Within PET-MAD-S 1.6 (machine-learned potential), the tetragonal TlInTe2(101) surface in I4/mcm (10.9 Å thick film) is found to have a surface energy of 0.4 J/m2.
the MoB(110) surface in I41/amd (5.5 Å thick film) was studied in PET-MAD-S 1.6 (machine-learned potential), where its surface energy equals 2.8 J/m2.
Measurements on Fe (Im-3m) find a mean surface energy of 2.1 J/m² (generally measured just below the melting point). The (001) surface of bcc Fe in Im-3m (12.9 Å film) was studied in DFT (PBEsol), where its surface energy equals 3.0 J/m2.
Within DFT-LDA, the InGaAlAs3(010) surface in Imm2 (8.3 Å thick film) (remark: doubtful: it includes the strain energy of another functional's geometry) is found to have a surface energy of 0.8 J/m2.
Within DFT (PBEsol), the MoSi2-type FeAl2(001) surface in I4/mmm (12.7 Å thick film) (remark: doubtful) is found to have a surface energy of 1.6 J/m2.
Within PET-MAD-S 1.6 (machine-learned potential), the HfZr2S6(11-20) surface in P-3m1 (7.0 Å thick film) is found to have a surface energy of 0.2 J/m2.
Within DFT (PBE), the FeB-type HfSi(100) surface in Pnma (6.9 Å thick film) is found to have a surface energy of 2.4 J/m2.
the PdNiGaAs(010) surface in Pmn21 (5.6 Å thick film) was studied in DFT (PBEsol), where its surface energy equals 1.4 J/m2.
The (010) surface of ScGe in Cmcm (10.0 Å film) was studied in DFT-LDA (remark: doubtful: it includes the strain energy of another functional's geometry), where its surface energy equals 1.3 J/m2.
the NbWMoSi6(100) surface in Fmm2 (9.1 Å thick film) was studied in PET-OMAD-S (machine-learned potential), where its surface energy equals 2.1 J/m2.
Within DFT-LDA, the GaAl4As3Sb2(11-20) surface in R3m (4.2 Å thick film) (remark: doubtful: it includes the strain energy of another functional's geometry) is found to have a surface energy of 0.6 J/m2.
Within DFT (PBEsol), the B1 YN(110) surface (10.3 Å thick film) is found to have a surface energy of 2.3 J/m2.
Within MACE-MPA-0+D3(BJ) (machine-learned potential), the (100) surface of CaHfO2Te in I4mm (7.6 Å film) is found to have a surface energy of 1.0 J/m2.
Within DFT (PBE), the fluorite CdF2(110) surface in Fm-3m (7.7 Å thick film) is found to have a surface energy of 0.5 J/m2.
the LuCoTeSe(11-20) surface in P3m1 (3.7 Å thick film) was studied in DFT-LDA, where its surface energy equals 0.7 J/m2.
the β-MnB(001) surface (6.2 Å thick film) was studied in MACE-MPA-0 (machine-learned potential), where its surface energy equals 3.0 J/m2.
Within DFT (PBE), the HgZnS2(11-20) surface in P3m1 (7.9 Å thick film) (remark: doubtful: it includes the strain energy of another functional's geometry) is found to have a surface energy of 0.2 J/m2.
Within MACE-MPA-0 (machine-learned potential), the (100) surface of PtCu2 in I4/mmm (6.9 Å film) is found to have a surface energy of 1.7 J/m2.
the ferroelectric LiNbO3(11-20) surface in R3c (5.1 Å thick film) was studied in DFT (PBE) (remark: doubtful: it includes the strain energy of another functional's geometry), where its surface energy equals 0.8 J/m2.
the H4NF(10-10) surface in P63mc (3.8 Å thick film) was studied in DFT-LDA, where its surface energy equals 0.2 J/m2.
Within DFT (PBEsol), the (100) surface of NbW2Mo3 in C2/m (14.2 Å film) is found to have a surface energy of 4.0 J/m2.
Within PET-OMat-S (machine-learned potential), the TiFeB2(100) surface in Pmn21 (9.1 Å thick film) (remark: not the ground state) is found to have a surface energy of 3.0 J/m2.
the CoFe(100) surface in Cmmm (4.2 Å thick film) was studied in DFT (PBEsol), where its surface energy equals 3.0 J/m2.
the NiAl3(11-20) surface in R-3m (7.1 Å thick film) was studied in DFT (PBEsol), where its surface energy equals 1.4 J/m2.
Experiment gives the (110) surface of ZnTe (F-43m) a surface energy of 0.56 J/m² ((110) face, fracture energy, fracture experiments). the cubic ZnTe(110) surface (8.5 Å thick film) was studied in DFT-LDA, where its surface energy equals 0.4 J/m2.
Within PET-OMat-S+D3(BJ) (machine-learned potential), the Ga3PAs2(10-10) surface in P63mc (3.4 Å thick film) is found to have a surface energy of 0.6 J/m2.
In the lab, NbC (Fm-3m) shows a mean surface energy of 2.35 J/m². Within SevenNet-l3i5 (machine-learned potential), the (110) surface of NbC in F-43m (5.1 Å film) is found to have a surface energy of 1.8 J/m2.
Within SevenNet-0 (machine-learned potential), the (10-10) surface of wurtzite GaN in P63mc (5.6 Å film) is found to have a surface energy of 1.4 J/m2.
Within DFT-LDA, the LaHg2(11-20) surface in P6/mmm (7.5 Å thick film) is found to have a surface energy of 1.1 J/m2.
Within DFT-LDA, the (001) surface of HfZr2N3 in I4/mmm (20.6 Å film) (remark: doubtful: it includes the strain energy of another functional's geometry) is found to have a surface energy of 2.0 J/m2.
the HgSn3(0001) surface in P63/mmc (8.2 Å thick film) was studied in DFT (PBE) (remark: doubtful: it includes the strain energy of another functional's geometry), where its surface energy equals 0.3 J/m2.
Within DFT (PBEsol), the (010) surface of TaNbC2 in R-3m (6.3 Å film) is found to have a surface energy of 3.5 J/m2.